formula & space group & system & method & remark & activation energy for W-vacancy-mediated diffusion at equilibrium under W-rich conditions, referenced to the most stable site [eV] & equilibrium activation energy for diffusion by the W vacancy mechanism, relative to its most stable site (C-rich limit) [eV] \\
\hline
hexagonal WC (tungsten carbide) & P-6m2 & Pd solute, rich limits set by the pure elements or spontaneous vacancies, ignoring other compounds & optB86b-vdW on r²SCAN geometries & the same calculation in r2SCAN missed its lab check & 9.57 & 9.08 \\
trigonal W2C (ditungsten carbide) & P-31m & Ca solute, rich limits set by the pure elements or spontaneous vacancies, ignoring other compounds & RPBE on r²SCAN geometries & the same calculation in r2SCAN missed its lab check & 4.28 & 4.23 \\